r²SCAN predicts that MoVS2Se2 (space group P3m1) (at 2 GPa) has a density of electronic states g(E) within roughly 0.2 eV on either side of the Fermi level of 0.151 states/eV per atom, a degree of spin polarisation around EF of -64.22 % and a largest atomic spin magnetic moment of 1.008 Bohr magnetons.